PBEsol gives a (11-20)-oriented surface of rhombohedral ordered In0.5Al0.5As0.5Sb0.5 in #160 (slab thickness = 6.5 Å) an ionization potential of 4.96 eV.